First-principles data

CaPbGeO4 (space group Fdd2, no. 43) / hybrid DFT (HSE06) (remark: doubtful: the cell and its end members may not have kept one structure) / ΔH_mix relative to Ca2GeO4 (Fddd) and Pb2GeO4 (Fddd): 0.965 meV per atom
SnGeSe4(101) surface (space group P-42c, no. 112), 15.1 Å film / PET-OMAD-S (machine-learned potential) / surface energy γ: 0.24 J/m²